Simulation summary

Calculations on Sc2Zn3Ga3 (Pmmm) with linear response in r²SCAN yield a r2SCAN electron-phonon coupling strength of 0.36.
Calculations on Mg3Ca4H14 (P-62m) (gap: G0W0, wavelength: 589, thickness: 500) with G0W0 from r²SCAN yield a calculated target G0W0 bandgap for the scissors-shifted spectrum of 5.56 eV.
With full matrix elements in PBEsol, on HSE06's bands, we obtain for Al2CS (P-3m1) (carriers: holes) a hole mobility μh (full matrix elements) of 12 cm² V⁻¹ s⁻¹.
With r²SCAN, we obtain for NiSbO4 (I4_1md) a total magnetic moment per atom of 0.17 Bohr magnetons per atom.
With r²SCAN+U, we obtain for NiFeO5P (Pnma) an enthalpy of formation of -2.00 eV/atom.
Calculations on Pd2TlTe3 (P-3m1) with HSE yield a calculated Eg of 0.00 eV.
With r²SCAN, we obtain for the (100) surface of SrLu2S4 (Pnma) a valence band maximum below the vacuum level of 5.04 eV.
Calculations on Ho3Pt7Ge4 (C2/m) with anisotropic Eliashberg theory in r²SCAN yield an anisotropic Migdal–Eliashberg critical temperature Tc calculated with r²SCAN of 1.2 K.
Calculations on calcium-ferrite-type CaGa2O4 (Pnma) with r²SCAN+rVV10 yield a shear modulus of 106 GPa and a modulus of elasticity of 269 GPa.
With G0W0 from r²SCAN, we obtain for ordered Zr0.5Ti0.5Pt3 (P6_3/mmc) a G0W0 electron lifetime at 2 eV of 5.5 fs, a G₀W₀ IMFP for 2 eV electrons of 1.3 nm, a G₀W₀ IMFP for 5 eV electrons of 0.7 nm, a G0W0 hole lifetime at 2 eV of 9.4 fs and a hot-hole inelastic mean free path λh at 2 eV from one-shot GW of 2.5 nm.
Calculations on InCo4CuSe8 (F-43m) with r²SCAN yield a total magnetic moment per atom of 0.00 Bohr magnetons per atom.
Calculations on BiAuLi (F-43m) with r²SCAN yield a calculated Eg of 0.00 eV.
With a model fitted to full electron-phonon transport (PBEsol, on bands fitted to HSE06's, with spin-orbit coupling), we obtain for Al2Cu2TeSe3 (C2) (remark: not converged) a peak directionally averaged thermoelectric power factor for holes, predicted by a model fit to full matrix elements of 14 μW/(cm K²).
Calculations on Ti5Sr5O13 (P4/m) with r²SCAN yield a mass density of 4.94 g/cm3, a formation energy ΔEcp relative to the most competing phases of 48 meV/atom, an energy of cohesion of 6.25 eV/atom and a density of states at the Fermi level of 0.16 per eV per atom.
Calculations on the (121) surface of brookite TiO2 (Pbca) with r²SCAN yield an E_surf of 0.98 J/m². In experiments on TiO2 (brookite, Pbca), the mean surface energy is 1 J/m² (calorimetry).
Calculations on CsNbP2O8 (C2/m) with HSE06, on the structure from r²SCAN yield an electronic contribution to the relative permittivity at the HSE06 level of 2.82.
With r²SCAN, we obtain for the (10-10) surface plane of Sc3Si5 (P-62m) an E_surf of 1.04 J/m².
Calculations on MgAl2O4 spinel (Fd-3m) with HSE yield a lattice thermal conductivity (LTC) along the highest-LTC direction, HSE06-BTE, 300 K of 36.10 W/(m·K).
With r²SCAN+U, we obtain for RhNiTeO6 (P4_2nm) a mean free path at which the normalized cumulative κph reaches 0.5 at 300 K in r²SCAN+U BTE calculations of 89.9 nm and a four-phonon scattering fraction for heat-carrying modes at 300 K from the Boltzmann transport equation with r2SCAN+U of 3.0 %.
Calculations on perovskite lanthanum tungsten nitride with HSE yield a κ_lat (a axis, 300 K, HSE06 BTE) of 7.72 W/(m·K), a HSE06 phonon thermal conductivity in the b direction at 300 K from Boltzmann transport theory of 7.72 W/(m·K), a HSE06 lattice thermal conductivity κ_lat in the c direction at 300 K from the phonon Boltzmann equation of 6.61 W/(m·K), a κ-weighted median phonon MFP (HSE06, BTE, 300 K) of 15.8 nm, an average lattice thermal conductivity without isotope scattering at 300 K from the Boltzmann transport equation using HSE06 of 7.36 W/(m·K) and a Γ_4ph/Γ_total of heat-carrying modes (300 K, BTE, HSE06) of 6.0 %.
With r²SCAN, we obtain for InCuGeSe4 (I-4) an incompressibility of 37 GPa.
Calculations on Bi2Sr2Te5 (P-3m1) with phonons at Γ and the response to a field (r²SCAN+rVV10) yield a DC dielectric constant specified in the AMSET settings of 32.1 and an effective polar-mode energy Epo of 15 meV.
Calculations on VMgO3 (Cmcm) (temperature: 300, grain: 50, mass of: Mg, mass: 114.8) with Boltzmann equation in the hybrid HSE06, with Mg's mass set to 114.8 (remark: without scattering by spins) yield a lattice thermal conductivity along the b axis at 300 K from the Boltzmann transport equation in HSE06 with the atomic mass of one element changed of 9.31 W/(m·K), a c-axis κL at 300 K (HSE06, phonon BTE, one element's mass modified) of 14.13 W/(m·K) and a HSE06 mean phonon thermal conductivity κph from the Boltzmann transport equation for 50 nm grains at 300 K with the mass of one atomic species altered of 5.88 W/(m·K).
Calculations on Mn2SiO4 (R-3) with HSE yield a calculated Eg (direct) of 4.02 eV.
Calculations on η-Zn3Ti3O with r²SCAN, harmonic yield a max. phonon freq. (r2SCAN) of 497 cm^-1, a lowest r2SCAN vibrational frequency among modes that double the unit cell (negative for an imaginary mode) of 82 cm^-1, a ratio of upper to lower edge energy of the lowest-energy phonon gap with the r2SCAN meta-GGA (taken as 1 if gapless) of 1.48 and a volumetric heat capacity at 298 K in the harmonic approximation (r2SCAN) of 2.784 MJ/(m³·K).
With the Boltzmann equation for a metal (on r²SCAN's electron-phonon coupling, with PBEsol's spin-orbit correction), we obtain for Hf2ScN3 (P-3m1) an electron MFP at 300 K (r²SCAN, incl. SOC correction if any) of 6.7 nm, an intrinsic (phonon-limited) resistivity ρ at 300 K of 15.07 μΩ·cm, an electrical resistivity of a square nanowire 8 nm wide at 300 K (r2SCAN, with any SOC correction) of 24.9 μΩ·cm, a r2SCAN Drude scattering time τ of electrons at 300 K, including any SOC correction of 6.5 fs, a ratio of worst-direction to best-direction resistivity in r2SCAN, after any SOC correction of 1.14 and a minimum over directions of the phonon-limited resistivity ρ at 300 K (r2SCAN, with SOC correction if any) of 14.46 μΩ·cm.
Calculations on Sc2YTe4 (C2/m) with r²SCAN+rVV10 yield a total magnetic moment per atom of 0.00 Bohr magnetons per atom.
Calculations on V4AlSn (P3m1) with r²SCAN yield a V/N of 15.6 Å3/atom.
With r²SCAN, we obtain for InZn2CuSe4 (I-42m) a lattice thermal conductivity along the a axis at 300 K from the Boltzmann transport equation with r2SCAN of 8.23 W/(m·K), a BTE-calculated b-direction phonon thermal conductivity κph at 300 K in r2SCAN of 8.23 W/(m·K), a κL,c(300 K) from DFT (r2SCAN) + phonon BTE of 8.27 W/(m·K), a mean free path above which phonons carry half of the heat at 300 K (Boltzmann transport, r²SCAN) of 120.8 nm, a mean κ_lat at 300 K with no phonon–isotope scattering (r2SCAN phonon BTE) of 8.35 W/(m·K) and a 4-phonon to total scattering rate ratio for heat-carrying modes (phonon BTE, r2SCAN, 300 K) of 15.0 %.
With a fit to the RPA's screening (on r²SCAN's bands), we obtain for AlGa2N3 (Cmc2_1) a screening parameter of 1.42 Å⁻¹.
With a thermal average over PBEsol's bands (fitted to HSE06's), we obtain for Zn4TeSe2S (I-42m) a conduction-band conductivity mass m*σ based on HSE06 band energies of 0.151 m0.
Calculations on BiAgPd2 (Fm-3m) (start: PBEsol) with G0W0 from PBEsol yield a τe at 2 eV (G₀W₀, PBEsol starting point) of 10.7 fs, an electron inelastic mean free path at 2 eV (G0W0 on top of PBEsol) of 5.9 nm, a hole lifetime at 2 eV (G0W0 on PBEsol) of 7.2 fs, a hole λ_inel (2 eV, G₀W₀ on PBEsol) of 1.3 nm and an electron inelastic mean free path at 5 eV (G0W0 on top of PBEsol) of 2.5 nm.